First-principles data

formula & symmetry & functional & calculated onset above band gap [eV] & onset of direct absorption at 10 per μm [eV] & direct absorption at 589 nm [per μm] & efficiency of an ideal solar cell 0.5 μm thick by direct absorption [%] \\
\hline
orthorhombic Rb$_{2}$K$_{2}$Au$_{2}$O & #71 & r2SCAN shifted to the HSE06 gap & 0.27 & 2.48 & 5.5 & 20.1 \\
orthorhombic BaLaAgSe$_{3}$ & #63 & r2SCAN+rVV10 shifted to the HSE06 gap & 0.54 & 3.48 & 0.00 & 6.6 \\